Computed values

| Crystal | Case | Theory | Result |
|---|---|---|---|
| a 6-atom In cluster on Ru(0001) | lowest flat-lying form | r2SCAN+rVV10 | minimum intra-cluster In-In bond length 2.99 Å; shortest distance to a surface Ru atom 2.67 Å; Bader charge transfer from the cluster to the support (positive when the cluster loses electrons) 1.32 e; net spin magnetization of the cluster by Hirshfeld partitioning 0.0 μB; E_adh, frozen free-cluster reference (positive = bound) 13.81 eV |
| In2 cluster adsorbed on graphene | most stable flat-lying geometry | r2SCAN+rVV10 | minimum intra-cluster In-In bond length 3.26 Å; shortest distance to a surface C atom 2.90 Å; Bader charge transfer from the cluster to the support (positive when the cluster loses electrons) 0.63 e; net spin magnetization of the cluster by Hirshfeld partitioning 1.0 μB; E_adh, frozen free-cluster reference (positive = bound) 0.79 eV |